Computed values

| Compound | Space group | Case | Functional | Remark | N(E) within ~0.4 eV of E$_{F}$ [states/eV per atom] |
|---|---|---|---|---|---|
| In$_{5}$Al$_{2}$N$_{3}$Sb$_{4}$ | #160 | - | DFT-PBEsol | doubtful | 0.176 |
| Ti6C3N2 | C2/m | -3% biaxial strain in the (010) plane | LDA (VWN) | - | 0.346 |